First-principles data

Compound & Space group & Case & Method & Result \\
\hline
Ni3Cu4 & C2/m & +1% uniaxial strain along [010] & PBEsol & magnetic moment 0.03 μB/atom \\
ZnCdMg$_2$O$_4$ & Pm & (001)-plane biaxial strain: -2% & PBE0@PBE & theoretical energy gap 3.53 eV \\
TlRbPb2I6 & P4/mmm & - & HSE06@PBE & theoretical min. direct gap 1.836 eV \\
Si$_3$GeSn$_2$ & Imm2 & (001)-plane biaxial strain: +1% & LDA & E$_{strain}$ 1.874 meV/atom; average in-plane stress (σ$_{xx}$ + σ$_{yy}$)/2 (tensile > 0) 1.236 GPa \\